- monoclinic In2Cu2STe3 [C2]: LDA volume 26.4 Å³ per atom
- monoclinic potassium magnesium copper sulfide (KMgCuS2) [P2/c], at a pressure of 1.5 GPa: HISS theoretical smallest direct gap 4.109 eV
- tetragonal barium silver fluoride (BaAg2F8) [I422]: r2SCAN volume 17.6 Å³ per atom
- rhombohedral lithium potassium bismuth iodide (LiK2BiI6) [R3]: PBEsol (remark: doubtful) hole mass (harmonic mean over directions) 1.137 m_e
- Cd3ZnSeTe3 [R3m], -2.25% biaxial strain in the (10-10) plane, other dimensions held: HSE06 theoretical smallest direct gap 1.339 eV, energy relative to the unstrained cell 10.78 meV/atom, mean in-plane stress, positive in tension -2.507 GPa
- monoclinic indium gallium aluminum antimonide (InGaAlSb3) [Cc]: SCAN0 theoretical band gap 1.70 eV
- tetragonal MgB2Se4 [I4/m]: PET-OMat-S+D3(BJ) (machine-learned potential) bulk modulus 33 GPa
- monoclinic Al2MgSeS3 [Cm]: r²SCAN+D3(BJ)-ATM highest zone-centre vibration of the computed cell 480.7 cm⁻¹, energy of mixing from MgAl2Se4 and MgAl2S4 in the P-42m structure 3.921 meV/atom
- CdSb2 [Pna21]: optB86b-vdW electron effective mass 0.11 electron masses
- hexagonal barium strontium arsenide (BaSrAs2) [P-6m2], constrained to the BaCaAs2 lattice: HSE06 theoretical band gap 0.55 eV
- NbW3 [Immm], at 8 GPa: SevenNet-0 (machine-learned potential) lowest optical phonon at the zone centre (negative if imaginary) 81.12 cm⁻¹
- rhombohedral tantalum indium oxide (TaInO2) [R-3m]: HISS volume 14.4 Å³ per atom